Simulation summary

Compound & Space group & System & Theory & Remark & Result \\
\hline
WZrMn$_{2}$O$_{8}$(010) surface & Cmmm, orthorhombic & 10.5 Å film & r²SCAN & not the ground state & mean distance to the nearest neighbour 1.923 Å; distance between the film's outermost nuclei 9.517 Å; shortest distance between two atoms 1.810 Å \\
YGeS & P4/nmm & (101) surface, 10.3 Å film & r²SCAN & - & mean distance to the nearest neighbour 2.650 Å; distance between the film's outermost nuclei 9.764 Å; shortest distance between two atoms 2.483 Å \\
InCdPS(11$\bar{2}$0) surface & R3m, rhombohedral & 6.2 Å film & HSE & - & mean distance to the nearest neighbour 2.499 Å; distance between the film's outermost nuclei 4.645 Å; shortest distance between two atoms 2.453 Å \\
SnAs & R3m & sheet, 1 layer & r2SCAN+D3(BJ) & - & mean distance to the nearest neighbour 2.628 Å; height between the outermost atoms 5.287 Å; lattice constant a 4.029 Å \\
PbLi$_{2}$GeS$_{3}$Se(010) surface & Cm, monoclinic & 13.8 Å film & GGA-PBEsol & - & mean distance to the nearest neighbour 2.369 Å; distance between the film's outermost nuclei 12.68 Å; shortest distance between two atoms 2.205 Å \\
AlScGe(010) surface & Cmcm, orthorhombic & 19.6 Å film & r²SCAN & - & mean distance to the nearest neighbour 2.709 Å; distance between the film's outermost nuclei 18.08 Å; shortest distance between two atoms 2.658 Å \\
Tl$_{3}$Ho(111) surface & Pm$\bar{3}$m, cubic & 10.8 Å film & GGA-PBEsol & - & mean distance to the nearest neighbour 3.247 Å; distance between the film's outermost nuclei 8.386 Å; shortest distance between two atoms 3.222 Å \\
SnBa$_{4}$P(101) surface & P4/mmm, tetragonal & 18.2 Å film & r²SCAN & - & mean distance to the nearest neighbour 3.404 Å; distance between the film's outermost nuclei 16.57 Å; shortest distance between two atoms 3.333 Å \\
MoV$_{2}$O$_{6}$(001) surface & P4$_{2}$/mnm, tetragonal & 8.2 Å film & GGA-PBEsol & - & mean distance to the nearest neighbour 1.853 Å; distance between the film's outermost nuclei 7.013 Å; shortest distance between two atoms 1.798 Å \\
Mo$_{2}$TaCN$_{2}$(11$\bar{2}$0) surface & P$\bar{6}$m2, hexagonal & 4.3 Å film & r²SCAN & - & mean distance to the nearest neighbour 2.074 Å; distance between the film's outermost nuclei 2.793 Å; shortest distance between two atoms 2.029 Å \\
Co$_{2}$RhSc$_{3}$Ge$_{3}$(010) surface & Amm2, orthorhombic & 16.6 Å film & r²SCAN & - & mean distance to the nearest neighbour 2.524 Å; distance between the film's outermost nuclei 15.40 Å; shortest distance between two atoms 2.358 Å \\
rubidium aluminate (RbAlO$_{2}$) & I$\bar{4}$2d, tetragonal & (110) facet, 11.9 Å film & HSE & - & mean distance to the nearest neighbour 2.006 Å; distance between the film's outermost nuclei 10.99 Å; shortest distance between two atoms 1.661 Å \\
PdRhAs & - & (100) surface slab, about 8 Å thick (on the ordered crystal's own axes), with Co for the outermost Rh & GGA-PBEsol & - & mean distance to the nearest neighbour 2.367 Å; height between the outermost atoms 5.925 Å; distance from a replaced site to the nearest atom of the rest of the film 2.290 Å \\
Al$_{2}$RhTa(110) surface & P4/mmm, tetragonal & 8.3 Å film & r²SCAN & - & mean distance to the nearest neighbour 2.587 Å; distance between the film's outermost nuclei 6.290 Å; shortest distance between two atoms 2.524 Å \\
ordered Y$_{2}$Si$_{0.5}$Ge$_{0.5}$S(100) surface & I$\bar{4}$m2, tetragonal & 5.6 Å film & r²SCAN & - & mean distance to the nearest neighbour 2.807 Å; distance between the film's outermost nuclei 3.228 Å; shortest distance between two atoms 2.792 Å \\
CaZn2Si2 & I4/mmm & (100) surface, 6.3 Å film & r²SCAN & - & mean distance to the nearest neighbour 2.550 Å; distance between the film's outermost nuclei 4.408 Å; shortest distance between two atoms 2.348 Å \\